{"compound": "AlInP2", "space_group": "P-4m2", "system": "substitutional Ir impurity at the In site", "method": "DD-RSH-CAM", "closest iridium–phosphorus distance, charge state -1 [Å]": 2.29, "magnitude of the Ir displacement from its lattice site for defect charge -1 [Å]": 0.02, "closest iridium–phosphorus distance, charge state -2 [Å]": 2.33, "magnitude of the Ir displacement from its lattice site for defect charge -2 [Å]": 0.03}